mullite-type Bi2Fe4O9, Bi 4f7/2 level; HSE06; core-level-to-VBM binding energy difference: 155.32 eV
CsCeZnS3 (space group Cmcm), S 2p core level, reference: 2H-TaS2, in space group 194; r2SCAN; core-level-to-VBM binding energy difference: 162.38 eV; BE shift: 1.57 eV; initial-state contribution to the core-level shift: 0.79 eV; final-state contribution to the core-level shift: 0.78 eV
α-silver antimony disulfide (space group C2/c), S 2p3/2 level; HSE06; core-level-to-VBM binding energy difference: 160.51 eV
ordered AlSb0.25As0.75 (space group P-43m), As 3d5/2 level; HSE06; core-level-to-VBM binding energy difference: 39.76 eV
beta-gallium monoselenide (space group P63/mmc), Ga 2p3/2 level; HSE06; core-level-to-VBM binding energy difference: 1114.23 eV
O8SiZr3 (space group I-42m), Si 2p3/2 level; HSE06; core-level-to-VBM binding energy difference: 98.52 eV
AgF6Rh (space group P-1), F 1s level; HSE06; core-level-to-VBM binding energy difference: 680.05 eV
gadolinium molybdate (space group P-421m), O 1s level, reference: IrO2, in space group 136; r2SCAN; core-level-to-VBM binding energy difference: 527.98 eV; BE shift: -2.02 eV; initial-state contribution to the core-level shift: -3.53 eV; final-state contribution to the core-level shift: 1.51 eV
O8Sn3Ti (space group Immm), Ti 2p3/2 level; HSE06; core-level-to-VBM binding energy difference: 455.98 eV
Bi3SbTe6 (space group R-3m), Te 3d5/2 core level; HSE06; core-level-to-VBM binding energy difference: 569.12 eV
nordenskiöldine (B2CaO6Sn), O 1s level, reference: IrO2, in space group 136; r2SCAN; core-level-to-VBM binding energy difference: 528.90 eV; BE shift: -1.10 eV; initial-state contribution to the core-level shift: -3.63 eV; final-state contribution to the core-level shift: 2.53 eV
ordered In0.25Ga1.75O3 (space group P-1), O 1s level; HSE06; core-level-to-VBM binding energy difference: 526.98 eV